Simulation summary

- MgHCl (P4/nmm): rev-vdW-DF2 net magnetic moment μ 0.00 μB per atom
- Cs2W2O7 (Cmce): DFT-r2SCAN volume 20.7 Å^3/atom